Computed values

Task: estimate the DFT-HSE06 result for SnTe (No. 87).
Answer: computed bandgap 0.17 eV
Measurements on SnTe (NaCl type, Fm-3m) find a band gap of 0.18 eV (300 K).

Task: estimate the r2SCANh result for Cu16Cd8RuSi7Te8S24 (No. 8).
Answer: computed bandgap 1.19 eV

Task: estimate the DD-r2SCANH with spin-orbit coupling result for Tl2Si3O7 (No. 113).
Answer: computed bandgap 5.30 eV

Task: estimate the DFT-HSE06 result for ZnSnTeO6 (No. 60).
Answer: computed bandgap 2.25 eV